DFT results

## TlHg₂AuO₄ in P1̄
rev-vdW-DF2 results
ΔE_f: -0.41 eV atom⁻¹